| formula | case | theory | remark | log10(net TOF / s⁻¹) at 150 °C, without competing reactions | log10(net TOF / s⁻¹) at 250 °C, without competing reactions | log10(net TOF / s⁻¹) at 350 °C, without competing reactions |
|---|---|---|---|---|---|---|
| non-crystalline SiO2 with 4.1 surface OH groups per square nanometer | reaction [C4H12NSi]* + Ru(acac)2(CO)2 → [C4H12NSi]Ru(acac)2(CO)* + CO (Ru(acac)2(CO)2 = bis(acetylacetonato)dicarbonylruthenium) at a full inhibitor layer of bis(dimethylamino)dimethylsilane (bound by SiMe2(NMe2)2 + H* → SiC4H12N* + C2H7N; 2.1 per nm²), lateral cell area 1.45 nm², under 10 Pa of gas | transition-state theory on ωB97M-V//r2SCAN+rVV10 | not checked against measurements; one patch of a glass that a learned potential made; the slab has a lower form; with estimated vibrations | -16.0 | -13.7 | -12.1 |